Calculated properties

r2SCAN meta-GGA predicts that SrAgAs in P6_3/mmc, no. 194 (at 300 K) has a phonon thermal conductivity along the a axis of 2.7 W m⁻¹ K⁻¹, a κph ∥ b of 2.7 W m⁻¹ K⁻¹ and a lattice part of the thermal conductivity along c of 2.1 W m⁻¹ K⁻¹.
r2SCAN meta-GGA gives batisite (Na2BaTi2Si4O14) in Ima2, no. 46 (remark: has imaginary modes) a lowest phonon frequency ω_min (imaginary shown as negative) of -81 cm⁻¹, a max. phonon frequency of 1235 cm⁻¹ and a maximum ωLO(Γ) of 1235 cm⁻¹.